{"compound": "NaZnBi", "space_group": "F-43m", "method": "r2SCAN+rVV10", "rigidity modulus [GPa]": 25, "Young's modulus [GPa]": 62}
{"compound": "MnAs", "space_group": "P63/mmc", "method": "r2SCAN", "maximum local moment m_max [μ_B]": 3.95, "Js [T]": 1.09, "abs(P(EF)) [%]": 95, "energy of the lowest non-ferromagnetic order relative to the ferromagnetic state [meV per magnetic atom]": 45, "experiment": "MnAs (NiAs type, P63/mmc): ordered moment 3.5 μB (powder, for Mn, 130 K, magnetic form factor extrapolated to zero scattering vector, neutron diffraction); MnAs (hexagonal, P63/mmc): saturation magnetisation 0.842 T"}
{"compound": "SiTeS", "space_group": "I212121", "method": "r2SCAN+rVV10", "formation energy from the elements [eV per atom]": -0.4}
{"compound": "Ba2CuTaO6", "space_group": "Fm-3m", "method": "r2SCAN+U", "formation energy from the elements [eV per atom]": -2.7}
{"compound": "Y2TiN2", "space_group": "Pnma", "method": "r2SCAN", "total magnetic moment per atom [μB/atom]": 0.0}
{"compound": "Rb2K4CdP2Te", "space_group": "P4/mmm", "method": "r2SCAN", "cell volume per atom [Å³/atom]": 38}
{"compound": "A15 Nb3Al", "system": "spin-restricted", "method": "r2SCAN", "density ρ [g/cm3]": 7.29, "cohesive energy Ec [eV per atom]": 5.95, "D(EF) [per eV per atom]": 1.647, "experiment": "Nb3Al (Pm-3n): density 7.29 g/cm³"}
{"compound": "CsTiF3", "space_group": "P-6m2", "method": "HSE06", "theoretical band gap [eV]": 1.5}